Calculated properties

Within r2SCAN, the (101) surface of Mg4Sc5Rh in P4/mmm (9.6 Å film) is found to have a theoretical band gap of 0.00 eV.

tetragonal Ti₄PdZn in P4/mmm was studied in PBEsol+DMFT, where its theoretical band gap equals 0.00 eV.

A (001) slab of orthorhombic In₂VO₅ in Cmcm (5.1 Å film) was studied in r2SCAN, where its theoretical band gap equals 0.00 eV.

Within MS2, monoclinic InGa₂Te₂Se in Cm is found to have a theoretical band gap of 1.13 eV.

Within HSE06+D3(BJ), a sheet of monoclinic TaSnSSe₃ in Pm (2 layers) is found to have a theoretical band gap of 0.00 eV.

Within optB88-vdW, the (10-10) surface of Pd6Ge2Sb in P-62m (18.5 Å film) is found to have a theoretical band gap of 0.00 eV.

Within HSE06, a (001) slab of cubic VAl₁₂ in Im3̄ (11.3 Å film) is found to have a theoretical band gap of 0.00 eV.

Within r²SCAN+D3(BJ), monoclinic MoWVSnS₈ in Cm is found to have a theoretical band gap of 0.00 eV.

A (112̄0) slab of rhombohedral Ti₃AgS₆ in R3̄ (5.8 Å film) was studied in r²SCAN+D3(BJ)-ATM, where its theoretical band gap equals 0.00 eV.

SrBiF5 in C2/c was studied in HSE06, where its theoretical band gap equals 6.01 eV.

A (112̄0) slab of hexagonal YCuSi in P6̄m2 (12.2 Å film) was studied in HSE06, where its theoretical band gap equals 0.00 eV.

The (0001) surface of Ba6Sr8Ni in R-3 (13.9 Å film) was studied in r2SCAN, where its theoretical band gap equals 0.00 eV.